| Formula | Case | Functional | Remark | Intrinsic coercive field for forward switching, from the steepest slope of the energy path [MV/cm] | Ec (intrinsic, max. path slope, backward) [MV/cm] |
|---|---|---|---|---|---|
| Mg-doped polar orthorhombic HfO2 (Pca2₁) with Mg on 3.12% of cation sites and charge-compensating vacancies on 1.56% of O sites | -2% biaxially strained (111) film, disorder represented by a single Hf31MgO63 SQS, concerted polarization flip via Pbcm as the oxygens pass between cations from one side of their plane to the other | GGA-PBEsol | the same calculation in r2SCAN+rVV10 missed its lab check; real films switch at far lower fields | 16.9 | 17.6 |
| ZrO2, polar orthorhombic phase (Pca21) | (001)-oriented layer strained biaxially by +1%, whole-crystal polarization flip where former spacer layers turn polar and former polar layers turn into spacers | r²SCAN | the same calculation in r2SCAN+rVV10 missed its lab check; real films switch at far lower fields | 9.5 | 10.2 |
| polar orthorhombic (space group No. 29) Hf0.5Zr0.5O2 with Y on 6.25% of cation sites, compensating V_O on 1.56% and uncompensated V_O on 1.56% of O sites | σ = 0, Hf15Zr15Y2O62 SQS (one configuration), homogeneous P reversal through Pbcm, O anions traversing the metal planes | GGA-PBEsol | the same calculation in r2SCAN+rVV10 missed its lab check; real films switch at far lower fields | 16.4 | 16.0 |
| polar orthorhombic (Pca21) ZrO2 with Ce on 6.25% of the cation sites | +2% biaxially strained (111) film, disorder represented by a single Zr30Ce2O64 SQS, concerted polarization flip via Pbcm as the oxygens pass between cations from one side of their plane to the other | r2SCAN+rVV10 | this method missed its lab check; real films switch at far lower fields | 13.9 | 14.2 |
| polar orthorhombic (Pca21) HfO2 with Ce on 6.25% of the cation sites | +3% biaxially strained (111) film, disorder represented by a single Hf30Ce2O64 SQS, concerted polarization flip via Pbcm as the oxygens pass between cations from one side of their plane to the other | LDA | the same calculation in r2SCAN+rVV10 missed its lab check; real films switch at far lower fields | 19.7 | 19.6 |
| Mg and Ta co-doped wurtzite AlN (25% and 12.5% of cation sites, respectively) | 0 GPa, one Al30Mg12Ta6N48 quasirandom supercell, spatially uniform +P to −P switching through P6_3/mmc | GGA-PBEsol | the same calculation in r2SCAN+rVV10 missed its lab check; real films switch at far lower fields | 10.4 | 9.3 |
| wurtzite-type GaN with scandium substituted on 12.5% of the cation sites | 0 GPa, one Ga42Sc6N48 quasirandom supercell, spatially uniform +P to −P switching through P6_3/mmc | GGA-PBEsol | the same calculation in r2SCAN+rVV10 missed its lab check; real films switch at far lower fields | 31.6 | 31.6 |
| polar orthorhombic Hf0.5Zr0.5O2 (space group Pca2_1) with 6.25% of the cations replaced by Ca and 12.5% by Nb | σ = 0, Hf13Zr13Nb4Ca2O64 SQS (one configuration), homogeneous P reversal through Pbcm, O anions traversing the metal planes | r2SCAN+rVV10 | this method missed its lab check; real films switch at far lower fields | 16.0 | 18.5 |
| Pca2₁ HfO2 with 6.25% La on cation sites and 3.12% F on anion sites | σ = 0, Hf30La2O62F2 SQS (one configuration), homogeneous P reversal through Pbcm, O anions traversing the metal planes | r²SCAN | the same calculation in r2SCAN+rVV10 missed its lab check; real films switch at far lower fields | 18.5 | 17.7 |
| polar o-ZrO2 with 6.25% of the cations replaced by Y, placed by filling adjacent cation planes normal to its b axis in turn, and 1.56% of the O sites vacant for compensation | stress-free Zr30Y2O63 supercell, uniform polarization switching through the Pbcm phase, oxygen passing through the cation planes | r2SCAN+rVV10 | this method missed its lab check; real films switch at far lower fields | 14.7 | 14.7 |
| wurtzite-type AlN with lutetium substituted on 8.33% of the cation sites | film orientation (0001), biaxial strain 0%, one Al44Lu4N48 SQS, switching path: uniform, via layered hexagonal | GGA-PBEsol | the same calculation in r2SCAN+rVV10 missed its lab check; real films switch at far lower fields | 32.3 | 32.3 |
| wurtzite-type GaN with scandium substituted on 50% of the cation sites | film orientation (0001), biaxial strain -3%, one Ga24Sc24N48 SQS, switching path: uniform, via layered hexagonal | GGA-PBEsol | the same calculation in r2SCAN+rVV10 missed its lab check; real films switch at far lower fields | 26.3 | 25.6 |
| wurtzite Al0.75Sc0.25N with Ga on 8.33% of the cation sites | stress-free, one quasi-random Al32Sc12Ga4N48 cell, uniform polarization reversal through the layered hexagonal structure | r2SCAN+rVV10 | this method missed its lab check; real films switch at far lower fields | 19.2 | 18.3 |
| HfO2, polar orthorhombic phase (Pca21) | (101)-oriented layer strained biaxially by -1%, whole-crystal polarization flip where former spacer layers turn polar and former polar layers turn into spacers | r²SCAN | the same calculation in r2SCAN+rVV10 missed its lab check; real films switch at far lower fields | 11.8 | 12.0 |
| polar orthorhombic (Pca21) Hf0.5Zr0.5O2 with Ge on 9.38% of the cation sites | fully relaxed, one Zr15Hf14Ge3O64 SQS, uniform switching through the tetragonal P4_2/nmc structure | r2SCAN+rVV10 | this method missed its lab check; real films switch at far lower fields | 10.5 | 7.3 |
| polar orthorhombic (Pca21) ZrO2 with Ge on 6.25% of the cation sites | -2% biaxially strained (001) film, disorder represented by a single Zr30Ge2O64 SQS, concerted polarization flip via Pbcm as the oxygens pass between cations from one side of their plane to the other | GGA-PBEsol | the same calculation in r2SCAN+rVV10 missed its lab check; real films switch at far lower fields | 13.2 | 13.3 |